Calculated properties

polar orthorhombic (Pca21) HfO₂ with Sc on 6.25% of the cation sites and Nb on 6.25% of the cation sites, stress-free, one quasi-random Hf28Sc2Nb2O64 cell, single domain, axis 1 the long one and 3 along the polarization as counted from fluorite / DFT-PBEsol (remark: not checked against measurements) / piezoelectric constant e33 -1.33 C/m² / piezoelectric constant e31 -1.72 C/m² / piezoelectric constant e32 -1.47 C/m² / piezoelectric constant e15 -0.27 C/m² / piezoelectric constant e24 0.71 C/m²
Li and Hf co-doped wurtzite AlN (2.08% and 4.17% of cation sites, respectively), stress-free, one quasi-random Al45Hf2LiN48 cell, single domain / DFT-HSE06 (remark: not checked against measurements) / piezoelectric constant e33 1.75 C/m² / piezoelectric constant e31 -0.63 C/m² / piezoelectric constant e15 -0.31 C/m² / piezoelectric constant e31,f of a clamped film -1.23 C/m²
w-GaN:Lu with Lu at 8.33% of cation sites, stress-free, one quasi-random Ga44Lu4N48 cell, single domain / DFT (LDA) (remark: not checked against measurements) / piezoelectric constant e33 1.05 C/m² / piezoelectric constant e31 -0.50 C/m² / piezoelectric constant e15 -0.31 C/m² / piezoelectric constant e31,f of a clamped film -0.84 C/m²
oxygen-doped wurtzite Al₀.₆₇Sc₀.₃₃N (12.5% of the anion sites) with 4.17% compensating cation vacancies, stress-free, one quasi-random Al30Sc16N42O6 cell, single domain / DFT-PBEsol (remark: not checked against measurements) / piezoelectric constant e33 2.58 C/m² / piezoelectric constant e31 -0.64 C/m² / piezoelectric constant e15 -0.22 C/m² / piezoelectric constant e31,f of a clamped film -2.43 C/m²
polar orthorhombic (Pca21) HfO2 with Si on 6.25% of the cation sites and Ce on 6.25% of the cation sites, stress-free, one quasi-random Hf28Si2Ce2O64 cell, single domain, axis 1 the long one and 3 along the polarization as counted from fluorite / DFT (LDA) (remark: not checked against measurements) / piezoelectric constant e33 -1.87 C/m² / piezoelectric constant e31 -1.24 C/m² / piezoelectric constant e32 -1.69 C/m² / piezoelectric constant e15 -0.09 C/m² / piezoelectric constant e24 0.91 C/m²
Al₀.₆₇Sc₀.₃₃N (wurtzite), Ti content 6.25% of cation sites, compensating cation vacancies 2.08% of cation sites, stress-free, one quasi-random Al28Sc16Ti3N48 cell, single domain / DFT-HSE06 (remark: not checked against measurements) / piezoelectric constant e33 3.04 C/m² / piezoelectric constant e31 -0.74 C/m² / piezoelectric constant e15 -0.13 C/m² / piezoelectric constant e31,f of a clamped film -3.21 C/m²
w-AlN:Gd with Gd at 33.3% of cation sites, (0001) film at +1% biaxial strain, one quasi-random Al32Gd16N48 cell, single domain / DFT-r2SCAN (remark: not checked against measurements) / piezoelectric constant e33 1.93 C/m² / piezoelectric constant e31 -0.70 C/m² / piezoelectric constant e15 -0.36 C/m² / piezoelectric constant e31,f of a clamped film -1.65 C/m²
wurtzite AlN with In on 8.33% of the cation sites, (0001) film at +2% biaxial strain, one quasi-random Al44In4N48 cell, single domain / DFT-PBEsol (remark: not checked against measurements) / piezoelectric constant e33 1.89 C/m² / piezoelectric constant e31 -0.52 C/m² / piezoelectric constant e15 -0.23 C/m² / piezoelectric constant e31,f of a clamped film -1.19 C/m²
Sc-doped wurtzite GaN with Sc on 16.7% of cation sites, filling adjacent (0001) planes one after another, stress-free, Ga40Sc8N48 cell, single domain / DFT-HSE06 (remark: not checked against measurements) / piezoelectric constant e33 0.84 C/m² / piezoelectric constant e31 -0.38 C/m² / piezoelectric constant e15 -0.33 C/m² / piezoelectric constant e31,f of a clamped film -0.64 C/m²
polar Pca2₁ Hf₀.₅Zr₀.₅O₂ containing Mn on 9.38% of cation sites together with compensating O-site vacancies on 4.69% of O sites, stress-free, one quasi-random Zr15Hf14Mn3O61 cell, single domain, axis 1 the long one and 3 along the polarization as counted from fluorite / DFT (LDA) (remark: not checked against measurements; the gap is narrow, which makes responses unsure) / piezoelectric constant e33 -1.26 C/m² / piezoelectric constant e31 0.24 C/m² / piezoelectric constant e32 -1.19 C/m² / piezoelectric constant e15 0.25 C/m² / piezoelectric constant e24 0.93 C/m²
wurtzite GaN with Sc on 25% of the cation sites, (0001) film at -3% biaxial strain, one quasi-random Ga36Sc12N48 cell, single domain / DFT-r2SCAN (remark: not checked against measurements) / piezoelectric constant e33 0.66 C/m² / piezoelectric constant e31 -0.66 C/m² / piezoelectric constant e15 -0.44 C/m² / piezoelectric constant e31,f of a clamped film -0.91 C/m²
wurtzite-phase Zn₀.₆₇Mg₀.₃₃O in which selenium occupies 8.33% of the anion positions, stress-free, one quasi-random Zn32Mg16O44Se4 cell, single domain / DFT (LDA) (remark: not checked against measurements) / piezoelectric constant e33 1.41 C/m² / piezoelectric constant e31 -0.59 C/m² / piezoelectric constant e15 -0.47 C/m² / piezoelectric constant e31,f of a clamped film -1.33 C/m²
w-GaN:Y with Y at 50% of cation sites, stress-free, one quasi-random Ga24Y24N48 cell, single domain / DFT-HSE06 (remark: not checked against measurements) / piezoelectric constant e33 2.53 C/m² / piezoelectric constant e31 -0.69 C/m² / piezoelectric constant e15 -0.15 C/m² / piezoelectric constant e31,f of a clamped film -2.46 C/m²
wurtzite-phase GaN in which arsenic occupies 8.33% of the anion positions, stress-free, Ga48N44As4 cell, single domain / DFT-r2SCAN (remark: not checked against measurements) / piezoelectric constant e33 0.69 C/m² / piezoelectric constant e31 -0.31 C/m² / piezoelectric constant e15 -0.22 C/m² / piezoelectric constant e31,f of a clamped film -0.47 C/m²
polar Pca2₁ HfO₂ containing Bi on 12.5% of cation sites together with compensating O-site vacancies on 3.12% of O sites, stress-free, one quasi-random Hf28Bi4O62 cell, single domain, axis 1 the long one and 3 along the polarization as counted from fluorite / r2SCAN+rVV10 (remark: not checked against measurements) / piezoelectric constant e33 -1.44 C/m² / piezoelectric constant e31 -1.81 C/m² / piezoelectric constant e32 -1.54 C/m² / piezoelectric constant e15 -0.45 C/m² / piezoelectric constant e24 0.57 C/m²
polar orthorhombic (Pca21) Hf0.75Zr0.25O2 with Sr on 6.25% of the cation sites and compensating vacancies on 3.12% of the O sites, stress-free, one quasi-random Hf23Zr7Sr2O62 cell, single domain, axis 1 the long one and 3 along the polarization as counted from fluorite / r2SCAN+rVV10 (remark: not checked against measurements) / piezoelectric constant e33 -1.46 C/m² / piezoelectric constant e31 -1.26 C/m² / piezoelectric constant e32 -1.73 C/m² / piezoelectric constant e15 -0.26 C/m² / piezoelectric constant e24 0.51 C/m²